When Hf₃Zr₃CN in P3, no. 143 (superlattice with 1/1 periodicity) is calculated with DFT-LDA (remark: doubtful: it includes the strain energy of another functional's geometry), the enthalpy of formation is -0.8 eV/atom.
We ran DFT (PBEsol) on Hf₂Zr₂FeCoNi₂ in Amm2, no. 38 (superlattice with 1/1 periodicity) and found that its atomic volume is 16 A^3/atom.